- tetragonal Sc$_3$MgHf$_2$ [P4/mmm]: DFT (r2SCAN) spectral width of the hyperbolic regime 0.00 eV, avg. Im ε$_{inter}$ for λ from 800 to 2500 nm 42
- orthorhombic YPt$_4$Ga [Cmcm]: DFT (r2SCAN) spectral width of the hyperbolic regime 0.00 eV, avg. Im ε$_{inter}$ for λ from 800 to 2500 nm 46
- hexagonal CaMg$_{14}$Hf [P$\bar{6}$m2]: DFT (r2SCAN) spectral width of the hyperbolic regime 0.00 eV, avg. Im ε$_{inter}$ for λ from 800 to 2500 nm 63
- monoclinic BaIr$_2$Sb$_2$ [P2$_1$/m]: DFT (r2SCAN) spectral width of the hyperbolic regime 0.00 eV, avg. Im ε$_{inter}$ for λ from 800 to 2500 nm 34
- Y2ScGaO [P4/mmm]: DFT (r2SCAN) spectral width of the hyperbolic regime 0.00 eV, avg. Im ε$_{inter}$ for λ from 800 to 2500 nm 16
- orthorhombic Ac$_2$Ni$_2$In [Cmmm]: DFT (r2SCAN) spectral width of the hyperbolic regime 0.00 eV, avg. Im ε$_{inter}$ for λ from 800 to 2500 nm 40
- tetragonal SrRh$_2$As$_2$ [P4/nmm]: DFT (r2SCAN) spectral width of the hyperbolic regime 0.00 eV, avg. Im ε$_{inter}$ for λ from 800 to 2500 nm 32
- monoclinic Nb$_6$VW$_2$ [C2/m]: DFT (r2SCAN) spectral width of the hyperbolic regime 0.00 eV, avg. Im ε$_{inter}$ for λ from 800 to 2500 nm 37
- tetragonal Ir$_2$Zn$_2$Ga [P4/mbm]: DFT (r2SCAN) spectral width of the hyperbolic regime 0.97 eV, avg. Im ε$_{inter}$ for λ from 800 to 2500 nm 10
- tetragonal NbPdAuZn [P4mm]: DFT (r2SCAN) spectral width of the hyperbolic regime 0.00 eV, avg. Im ε$_{inter}$ for λ from 800 to 2500 nm 40
- Ni7Sn2SiP2 [I4/mmm]: DFT (r2SCAN) spectral width of the hyperbolic regime 0.08 eV, avg. Im ε$_{inter}$ for λ from 800 to 2500 nm 50
- orthorhombic Sr$_3$Pt$_2$Si$_2$ [Immm]: DFT (r2SCAN) spectral width of the hyperbolic regime 0.77 eV, avg. Im ε$_{inter}$ for λ from 800 to 2500 nm 31